DFT results

scalar-relativistic MP2 gives an isolated Ge⁰–W⁰ atom pair (lowest-lying state found, measured from the free-atom dissociation limit) (remark: not checked against measurements) an E$_{int}$ at R = 0.9 Å of 282.9 eV.
scalar-relativistic ωB97M-V gives an isolated K⁰–Co⁰ atom pair (lowest-lying state found, measured from the free-atom dissociation limit) (remark: not checked against measurements) an E$_{int}$ at R = 1.1 Å of 40.13 eV, an E$_{int}$ at R = 1.2 Å of 25.64 eV, an E$_{int}$ at R = 1.3 Å of 16.36 eV, an E$_{int}$ at R = 1.4 Å of 10.56 eV, an E$_{int}$ at R = 1.5 Å of 7.044 eV and an E$_{int}$ at R = 1.6 Å of 4.606 eV.
scalar-relativistic LDA predicts that an isolated Ru⁰–Pd⁰ atom pair (lowest-lying state found, measured from the free-atom dissociation limit) (remark: not checked against measurements) has an E$_{int}$ at R = 0.8 Å of 548.4 eV, an E$_{int}$ at R = 0.9 Å of 321.0 eV, an E$_{int}$ at R = 1 Å of 192.6 eV, an E$_{int}$ at R = 1.1 Å of 117.3 eV, an E$_{int}$ at R = 1.2 Å of 71.71 eV and an E$_{int}$ at R = 1.3 Å of 43.52 eV.
scalar-relativistic MP2 gives an isolated Li⁰–Os⁰ atom pair (lowest-lying state found, measured from the free-atom dissociation limit) (remark: not checked against measurements) an E$_{int}$ at R = 0.4 Å of 707.9 eV, an E$_{int}$ at R = 0.45 Å of 506.0 eV, an E$_{int}$ at R = 0.5 Å of 368.4 eV and an E$_{int}$ at R = 0.6 Å of 205.4 eV.
scalar-relativistic CCSD(T) gives an isolated K⁰–Tc⁰ atom pair (lowest-lying state found, measured from the free-atom dissociation limit) (remark: not checked against measurements) an E$_{int}$ at R = 2.2 Å of 1.217 eV.
scalar-relativistic Hartree-Fock predicts that an isolated S⁰–Pb⁰ atom pair (lowest-lying state found, measured from the free-atom dissociation limit) (remark: not checked against measurements) has an E$_{int}$ at R = 0.3 Å of 7728.1 eV, an E$_{int}$ at R = 0.35 Å of 5227.7 eV, an E$_{int}$ at R = 0.4 Å of 3647.0 eV, an E$_{int}$ at R = 0.45 Å of 2601.3 eV, an E$_{int}$ at R = 0.5 Å of 1900.8 eV and an E$_{int}$ at R = 0.6 Å of 1084.7 eV.
scalar-relativistic Hartree-Fock gives an isolated B⁰–Ir⁰ atom pair (lowest-lying state found, measured from the free-atom dissociation limit) (remark: not checked against measurements) an E$_{int}$ at R = 0.5 Å of 601.1 eV and an E$_{int}$ at R = 0.6 Å of 337.0 eV.
scalar-relativistic MP2 predicts that an isolated Ga⁰–Pb⁰ atom pair (lowest-lying state found, measured from the free-atom dissociation limit) (remark: not checked against measurements; lacks spin-orbit coupling, which matters here) has an E$_{int}$ at R = 1.8 Å of 4.872 eV, an E$_{int}$ at R = 2 Å of 1.126 eV, an E$_{int}$ at R = 2.2 Å of -0.912 eV and an E$_{int}$ at R = 2.4 Å of -1.761 eV.
scalar-relativistic PBE0 predicts that an isolated Zr⁰–Re⁰ atom pair (lowest-lying state found, measured from the free-atom dissociation limit) (remark: not checked against measurements) has an E$_{int}$ at R = 0.8 Å of 612.1 eV, an E$_{int}$ at R = 0.9 Å of 365.0 eV and an E$_{int}$ at R = 1 Å of 218.5 eV.
scalar-relativistic CCSD(T) predicts that an isolated Si⁰–Cd⁰ atom pair (lowest-lying state found, measured from the free-atom dissociation limit) (remark: not checked against measurements) has an E$_{int}$ at R = 0.2 Å of 11879.9 eV, an E$_{int}$ at R = 0.25 Å of 7305.8 eV, an E$_{int}$ at R = 0.3 Å of 4847.5 eV, an E$_{int}$ at R = 0.35 Å of 3377.2 eV, an E$_{int}$ at R = 0.4 Å of 2379.4 eV and an E$_{int}$ at R = 0.45 Å of 1705.6 eV.
scalar-relativistic Hartree-Fock predicts that an isolated pair of neutral Br and I atoms (lowest electronic state found, relative to the separate atoms) (remark: not checked against measurements) has an E$_{int}$ at R = 0.7 Å of 936.8 eV, an E$_{int}$ at R = 0.8 Å of 571.5 eV, an E$_{int}$ at R = 0.9 Å of 357.4 eV, an E$_{int}$ at R = 1 Å of 232.7 eV, an E$_{int}$ at R = 1.1 Å of 156.4 eV and an E$_{int}$ at R = 1.2 Å of 106.9 eV.
scalar-relativistic MP2 gives an isolated N⁰–W⁰ atom pair (lowest-lying state found, measured from the free-atom dissociation limit) (remark: not checked against measurements) an E$_{int}$ at R = 0.2 Å of 8162.5 eV, an E$_{int}$ at R = 0.25 Å of 4983.2 eV, an E$_{int}$ at R = 0.3 Å of 3243.0 eV, an E$_{int}$ at R = 0.35 Å of 2174.3 eV, an E$_{int}$ at R = 0.4 Å of 1495.8 eV and an E$_{int}$ at R = 0.45 Å of 1058.9 eV.
scalar-relativistic MP2 gives an isolated Sc⁰–Ti⁰ atom pair (lowest-lying state found, measured from the free-atom dissociation limit) (remark: not checked against measurements; far from CCSD(T), as second order isn't enough) an E$_{int}$ at R = 1.3 Å of 16.17 eV, an E$_{int}$ at R = 1.4 Å of 9.023 eV, an E$_{int}$ at R = 1.5 Å of 4.578 eV, an E$_{int}$ at R = 1.6 Å of 1.780 eV and an E$_{int}$ at R = 1.8 Å of -1.204 eV.
scalar-relativistic PBE0 gives an isolated Rb⁰–Tc⁰ atom pair (lowest-lying state found, measured from the free-atom dissociation limit) (remark: not checked against measurements) an E$_{int}$ at R = 0.8 Å of 485.8 eV, an E$_{int}$ at R = 0.9 Å of 307.1 eV, an E$_{int}$ at R = 1 Å of 194.9 eV, an E$_{int}$ at R = 1.1 Å of 124.4 eV, an E$_{int}$ at R = 1.2 Å of 80.29 eV and an E$_{int}$ at R = 1.3 Å of 52.57 eV.
scalar-relativistic CCSD(T) gives an isolated Mg⁰–Os⁰ atom pair (lowest-lying state found, measured from the free-atom dissociation limit) (remark: not checked against measurements; lacks spin-orbit coupling, which matters here) an E$_{int}$ at R = 1.6 Å of 9.092 eV, an E$_{int}$ at R = 1.8 Å of 3.956 eV, an E$_{int}$ at R = 2 Å of 1.256 eV, an E$_{int}$ at R = 2.2 Å of -0.063 eV and an E$_{int}$ at R = 2.4 Å of -0.556 eV.
scalar-relativistic Hartree-Fock gives an isolated pair of neutral Nb and Mo atoms (lowest electronic state found, relative to the separate atoms) (remark: not checked against measurements) an E$_{int}$ at R = 1.3 Å of 41.45 eV, an E$_{int}$ at R = 1.4 Å of 25.17 eV, an E$_{int}$ at R = 1.5 Å of 15.51 eV, an E$_{int}$ at R = 1.6 Å of 9.926 eV, an E$_{int}$ at R = 1.8 Å of 4.528 eV and an E$_{int}$ at R = 2 Å of 2.408 eV.
scalar-relativistic Hartree-Fock gives an isolated Na⁰–Zn⁰ atom pair (lowest-lying state found, measured from the free-atom dissociation limit) (remark: not checked against measurements) an E$_{int}$ at R = 0.15 Å of 11039.7 eV, an E$_{int}$ at R = 0.2 Å of 6322.7 eV, an E$_{int}$ at R = 0.25 Å of 4042.2 eV, an E$_{int}$ at R = 0.3 Å of 2655.9 eV, an E$_{int}$ at R = 0.35 Å of 1789.3 eV and an E$_{int}$ at R = 0.4 Å of 1247.0 eV.
scalar-relativistic PBE0 gives an isolated O⁰–Ni⁰ atom pair (lowest-lying state found, measured from the free-atom dissociation limit) (remark: not checked against measurements) an E$_{int}$ at R = 0.4 Å of 881.8 eV, an E$_{int}$ at R = 0.45 Å of 609.3 eV, an E$_{int}$ at R = 0.5 Å of 426.8 eV, an E$_{int}$ at R = 0.6 Å of 220.5 eV, an E$_{int}$ at R = 0.7 Å of 121.6 eV and an E$_{int}$ at R = 0.8 Å of 69.72 eV.
scalar-relativistic Hartree-Fock gives an isolated pair of neutral P and K atoms (lowest electronic state found, relative to the separate atoms) (remark: not checked against measurements) an E$_{int}$ at R = 1.6 Å of 9.915 eV, an E$_{int}$ at R = 1.8 Å of 6.002 eV, an E$_{int}$ at R = 2 Å of 3.889 eV, an E$_{int}$ at R = 2.2 Å of 1.895 eV, an E$_{int}$ at R = 2.4 Å of 0.790 eV and an E$_{int}$ at R = 2.6 Å of 0.243 eV.
scalar-relativistic r2SCAN predicts that an isolated Ni⁰–Mo⁰ atom pair (lowest-lying state found, measured from the free-atom dissociation limit) (remark: not checked against measurements) has an E$_{int}$ at R = 0.25 Å of 11869.7 eV, an E$_{int}$ at R = 0.3 Å of 7604.7 eV, an E$_{int}$ at R = 0.35 Å of 5099.0 eV, an E$_{int}$ at R = 0.4 Å of 3546.2 eV, an E$_{int}$ at R = 0.45 Å of 2523.3 eV and an E$_{int}$ at R = 0.5 Å of 1846.2 eV.
scalar-relativistic MP2 gives an isolated Na⁰–W⁰ atom pair (lowest-lying state found, measured from the free-atom dissociation limit) (remark: not checked against measurements; lacks spin-orbit coupling, which matters here) an E$_{int}$ at R = 1.5 Å of 13.10 eV.
scalar-relativistic ωB97M-V gives an isolated V⁰–Pb⁰ atom pair (lowest-lying state found, measured from the free-atom dissociation limit) (remark: not checked against measurements; lacks spin-orbit coupling, which matters here) an E$_{int}$ at R = 1 Å of 190.4 eV, an E$_{int}$ at R = 1.1 Å of 127.2 eV, an E$_{int}$ at R = 1.2 Å of 85.74 eV, an E$_{int}$ at R = 1.3 Å of 57.55 eV, an E$_{int}$ at R = 1.4 Å of 38.19 eV and an E$_{int}$ at R = 1.5 Å of 25.30 eV.
scalar-relativistic PBE0 predicts that an isolated Mg⁰–Kr⁰ atom pair (lowest-lying state found, measured from the free-atom dissociation limit) (remark: not checked against measurements) has an E$_{int}$ at R = 1.8 Å of 5.802 eV, an E$_{int}$ at R = 2 Å of 3.159 eV, an E$_{int}$ at R = 2.2 Å of 1.824 eV, an E$_{int}$ at R = 2.4 Å of 1.102 eV, an E$_{int}$ at R = 2.6 Å of 0.681 eV and an E$_{int}$ at R = 2.8 Å of 0.421 eV.
scalar-relativistic CCSD(T) gives an isolated pair of neutral C and W atoms (lowest electronic state found, relative to the separate atoms) (remark: not checked against measurements) an E$_{int}$ at R = 0.5 Å of 673.7 eV, an E$_{int}$ at R = 0.6 Å of 374.4 eV and an E$_{int}$ at R = 0.7 Å of 213.7 eV.
scalar-relativistic PBE0 gives an isolated neutral La–La atom pair (lowest-lying state found, measured from the free-atom dissociation limit) (remark: not checked against measurements) an E$_{int}$ at R = 0.35 Å of 11115.0 eV, an E$_{int}$ at R = 0.4 Å of 7648.4 eV, an E$_{int}$ at R = 0.45 Å of 5422.4 eV, an E$_{int}$ at R = 0.5 Å of 3824.8 eV, an E$_{int}$ at R = 0.6 Å of 2084.0 eV and an E$_{int}$ at R = 0.7 Å of 1253.5 eV.
scalar-relativistic Hartree-Fock gives an isolated Be⁰–Pb⁰ atom pair (lowest-lying state found, measured from the free-atom dissociation limit) (remark: not checked against measurements; lacks spin-orbit coupling, which matters here) an E$_{int}$ at R = 1.4 Å of 12.27 eV, an E$_{int}$ at R = 1.5 Å of 8.375 eV, an E$_{int}$ at R = 1.6 Å of 5.574 eV, an E$_{int}$ at R = 1.8 Å of 2.147 eV, an E$_{int}$ at R = 2 Å of 0.475 eV and an E$_{int}$ at R = 2.2 Å of -0.264 eV.
scalar-relativistic MP2 predicts that an isolated pair of neutral I and Re atoms (lowest electronic state found, relative to the separate atoms) (remark: not checked against measurements) has an E$_{int}$ at R = 0.5 Å of 4244.9 eV, an E$_{int}$ at R = 0.6 Å of 2346.4 eV, an E$_{int}$ at R = 0.7 Å of 1353.1 eV, an E$_{int}$ at R = 0.8 Å of 805.0 eV, an E$_{int}$ at R = 0.9 Å of 500.3 eV and an E$_{int}$ at R = 1 Å of 320.8 eV.
scalar-relativistic LDA predicts that an isolated pair of neutral C and Te atoms (lowest electronic state found, relative to the separate atoms) (remark: not checked against measurements) has an E$_{int}$ at R = 0.45 Å of 901.9 eV, an E$_{int}$ at R = 0.5 Å of 673.7 eV, an E$_{int}$ at R = 0.6 Å of 384.0 eV, an E$_{int}$ at R = 0.7 Å of 227.6 eV, an E$_{int}$ at R = 0.8 Å of 141.0 eV and an E$_{int}$ at R = 0.9 Å of 90.31 eV.
scalar-relativistic Hartree-Fock predicts that an isolated Si⁰–Ti⁰ atom pair (lowest-lying state found, measured from the free-atom dissociation limit) (remark: not checked against measurements) has an E$_{int}$ at R = 1.6 Å of 7.016 eV, an E$_{int}$ at R = 1.8 Å of 3.473 eV and an E$_{int}$ at R = 2 Å of 1.424 eV.
scalar-relativistic CCSD(T) predicts that an isolated S⁰–Cu⁰ atom pair (lowest-lying state found, measured from the free-atom dissociation limit) (remark: not checked against measurements) has an E$_{int}$ at R = 1.2 Å of 21.84 eV, an E$_{int}$ at R = 1.3 Å of 12.74 eV, an E$_{int}$ at R = 1.4 Å of 6.719 eV, an E$_{int}$ at R = 1.5 Å of 2.784 eV, an E$_{int}$ at R = 1.6 Å of 0.287 eV and an E$_{int}$ at R = 1.8 Å of -2.105 eV.
scalar-relativistic MP2 gives an isolated pair of neutral Ge and Kr atoms (lowest electronic state found, relative to the separate atoms) (remark: not checked against measurements) an E$_{int}$ at R = 2.4 Å of 0.573 eV, an E$_{int}$ at R = 2.6 Å of 0.195 eV and an E$_{int}$ at R = 2.8 Å of 0.025 eV.
scalar-relativistic MP2 gives an isolated Ni⁰–Re⁰ atom pair (lowest-lying state found, measured from the free-atom dissociation limit) (remark: not checked against measurements; lacks spin-orbit coupling, which matters here; less sure, as one determinant describes the pair poorly) an E$_{int}$ at R = 1 Å of 140.4 eV, an E$_{int}$ at R = 1.8 Å of 0.473 eV and an E$_{int}$ at R = 2 Å of -0.552 eV.